Calculated properties

Formula	Symmetry	System	Method	Result	experiment
beta-Ga2Se3	-	Ge incorporated on the Se sublattice (GeSe)	the study of a defect (r²SCAN, along one configuration coordinate)	defect emission linewidth (FWHM) at T = 300 K 0.38 eV; defect Huang-Rhys factor S 30.4	-
Li9Nb14S28	P-1	-	r²SCAN, with faces that a learned potential relaxed and DFT didn't	E_form of a 5 nm particle from MLFF-relaxed slabs not re-relaxed in DFT -1.300 eV/atom	-
Sc5Ge2Sb2	Cmce	(100) surface	the study of adsorption in BEEF-vdW (on RPBE's structures)	BEEF-vdW error estimate for E_ads(O) 0.60 eV	-
Cd3AuK	I4mm, no. 107	-	r²SCAN	magnetic moment 0.00 μB per atom	-
Bi16Zr7SiO40	Cm	-	r²SCANh	volume per atom 13.3 Å³/atom	-
GaMn7N2	Fm-3m, no. 225	-	r²SCAN	shear modulus G 83 GPa; E 204 GPa	-
Ru4Ta11	P42/mnm, no. 136	-	r²SCAN	magnetic moment 0.00 μB per atom	-
Ni5Ta(1 1 -2) surface	C2/m, no. 12	NM calculation	r²SCAN+rVV10	specific surface energy 2.75 J/m2	-
HfSn2F8	C2/m	(201) surface	r²SCAN+rVV10	specific surface energy 0.22 J/m2	-
GaPd2Ca(0001) surface	P63/mmc, no. 194	-	r²SCAN	work function 2.34 eV	-
Hf3Li4S8	R-3m, no. 166	-	r²SCAN+rVV10	volume per atom 18.4 Å³/atom	-
Ir2Mo	Pnma, no. 62	-	r²SCAN	magnetic moment 0.00 μB per atom	-
TaTi3C2(01-12) surface	R-3m, no. 166	-	r²SCAN	specific surface energy 2.09 J/m2	-
Hf4GaC3	P63/mmc	-	r²SCAN	shear modulus G 144 GPa; E 343 GPa	-
InScS3	Cmc21, no. 36	-	HSE06+D3	HSE06 bulk modulus 47 GPa; G_HSE06 22 GPa; elastic modulus E at the HSE06 level 58 GPa	-
Ir3OsLu2	P63/mmc, no. 194	-	r²SCAN	enthalpy of formation -0.78 eV/atom	-
orthorhombic PtSi	Pnma	-	LDA	shear modulus G 78 GPa; E 209 GPa	-
Al2BeSiN4	Pc, no. 7	-	DD-RSH-CAM	calculated E_g (DD-RSH-CAM) 7.47 eV	-
GaScO3(11-20) surface	P63cm, no. 185	-	r²SCAN	semi-local DFT electron affinity (EA) 2.86 eV; ionization potential (semilocal DFT) 6.79 eV	-
Mo4Ta3Ti2(1 1 0) surface	I4/mmm, no. 139	-	LDA	work function 4.88 eV	-
In2AgLiS4	I-4, no. 82	-	r²SCAN+rVV10	incompressibility 50 GPa	-
AlIn3P4	I-42m, no. 121	-	r²SCAN+rVV10	incompressibility 76 GPa	-
TaBSe	R-3m, no. 166	-	optB86b-vdW	volume per atom 15.0 Å³/atom	-
NaGdGeO4	Pnma	-	r²SCAN+rVV10	density 5.34 g/cm^3; E_compound − E_competing phases -23 meV per atom; cohesive energy 5.66 eV/atom	-
Heusler Zn2AuCu	-	-	r²SCAN	calculated energy band gap 0.00 eV	-
GaRu4Zr3	P4/mmm, no. 123	-	r²SCAN	enthalpy of formation -0.66 eV/atom	-
chalcopyrite AgGaS2	I-42d	-	r²SCAN	magnetic moment 0.00 μB per atom	-
MgBa2C6O6N6(0001) surface	R-3, no. 148	-	r²SCAN	valence band maximum below the vacuum level 5.34 eV	-
Al5PtSc(1 1 2) surface	P4/mmm, no. 123	-	r²SCAN	specific surface energy 1.25 J/m2	-
SrH2O	P21/m, no. 11	-	HSE06	enthalpy of formation -1.39 eV/atom	-
GaNi9Ca2(1 1 0) surface	Cmmm, no. 65	-	r²SCAN	specific surface energy 1.67 J/m2	-
ε-NbN	P63/mmc, no. 194	-	r²SCAN	density 8.29 g/cm^3; cohesive energy 6.77 eV/atom; DOS at E_F 0.439 per eV per atom	NbN (NaCl type, Fm-3m): cohesive energy 7.405 eV per atom; NbN (δ, cubic, B1 (rock-salt), Fm-3m): density 8.2 g/cm³ (directly measured density)